Within HSE06, SrMgPd2Cd (No. 119) (remark: without LO-TO splitting) is found to have a highest optical phonon frequency at Γ of 218 cm⁻¹.

Au3Cu3P2S8 (No. 1) was studied in PET-OMat-S (machine-learned potential) (remark: without LO-TO splitting), where its highest optical phonon frequency at Γ equals 563 cm⁻¹.

Nb4AlGa (No. 65) was studied in PET-OMat-S (machine-learned potential) (remark: without LO-TO splitting), where its highest optical phonon frequency at Γ equals 304 cm⁻¹.

Within GGA-PBEsol, HfTiAg (I4mm) (remark: without LO-TO splitting) is found to have a highest optical phonon frequency at Γ of 248 cm⁻¹.

Ga2TeSe (P-6m2) was studied in rev-vdW-DF2 (remark: without LO-TO splitting), where its highest optical phonon frequency at Γ equals 284 cm⁻¹.

Within MACE-MPA-0 (machine-learned potential), Mg4IrPtIn2 (No. 187) (remark: without LO-TO splitting) is found to have a highest optical phonon frequency at Γ of 292 cm⁻¹.

Within PET-MAD-S 1.6 (machine-learned potential), In4BiTe3 (No. 139) (remark: without LO-TO splitting) is found to have a highest optical phonon frequency at Γ of 122 cm⁻¹.

Within EAM (force field), Fe3Pt2PdNi2 (No. 47) (remark: without LO-TO splitting) is found to have a highest optical phonon frequency at Γ of 272 cm⁻¹.